ordered Ge0.5Si0.5C (P3m1, #156) by DFT-LDA -> theoretical band gap 1.60 eV
NbTi4N5 (I4/mmm, #139) by DFT-LDA -> theoretical band gap 0.00 eV